Simulation summary

When V2P4S13 (P-1) is calculated with r2SCAN+rVV10, the exfoliation energy is 11.9 meV/Å² and the exfoliation energy without the dispersion term is 1.6 meV/Å².

When AlSi12C12NH (P-3m1) is calculated with r2SCAN+rVV10, the exfoliation energy is 20.4 meV/Å².

When Ta4TeSe4S3 (R3m, no. 160) is calculated with r2SCAN+D4, the exfoliation energy is 15.8 meV/Å² and the exfoliation energy without the dispersion term is 3.6 meV/Å².

When Cr4O5F2 (P1) is calculated with r2SCAN+U+rVV10, the exfoliation energy is 19.8 meV/Å².

When Ta5S8 (C2/m, no. 12) is calculated with r2SCAN+rVV10, the exfoliation energy is 27.0 meV/Å².

We ran r2SCAN+rVV10 on PbSn3Nb4O12F4 (P1) and found that its exfoliation energy is 35.1 meV/Å² and its exfoliation energy without the dispersion term is 18.4 meV/Å².

When NiV2F12 (R-3, no. 148) is calculated with optB86b-vdW, the exfoliation energy is 16.4 meV/Å².

We ran vdW-DF3-opt2 on ordered Sn0.5Ge0.5Se (Pm, no. 6) and found that its exfoliation energy is 32.0 meV/Å².

We ran r2SCAN+rVV10 on GaCr8Te16 (P3m1, no. 156) and found that its exfoliation energy is 27.4 meV/Å² and its exfoliation energy without the dispersion term is 9.7 meV/Å².

We ran r2SCAN+rVV10 on NaYP2S6 (C2) and found that its exfoliation energy is 13.4 meV/Å².

When Li3Zr2Ir4Te12 (P2/m, no. 10) is calculated with r2SCAN+D4, the exfoliation energy is 29.7 meV/Å² and the exfoliation energy without the dispersion term is 14.5 meV/Å².

When PdInTe4 (P-1, no. 2) is calculated with r2SCAN+rVV10, the exfoliation energy is 33.5 meV/Å² and the exfoliation energy without the dispersion term is 17.2 meV/Å².

When Ti20S21 (Pmm2, no. 25) is calculated with r2SCAN+D3, the exfoliation energy is 44.9 meV/Å² and the exfoliation energy without the dispersion term is 9.6 meV/Å².

We ran r2SCAN+D3 on Hf4Te5 (P63/mmc) and found that its exfoliation energy is 30.4 meV/Å² and its exfoliation energy without the dispersion term is 6.6 meV/Å².

We ran r2SCAN+D4 on ZrTaS4 (P2/m, no. 10) and found that its exfoliation energy is 16.4 meV/Å² and its exfoliation energy without the dispersion term is 5.3 meV/Å².

When Ga8Si48Te7 (R3m) is calculated with r2SCAN+D4, the exfoliation energy is 13.6 meV/Å² and the exfoliation energy without the dispersion term is 2.6 meV/Å².